Formula	Space group	Method	Mean distance from Sr to its 17 nearest neighbours [Å]
BaSrMn2Sn2Sb2	Amm2	r2SCAN	3.850